First-principles data

S2Se2SnW (space group Cm); r²SCAN (remark: doubtful); near-Fermi-level density of states (DOS, window half-width ≈ 0.2 eV): 0.228 states/eV per atom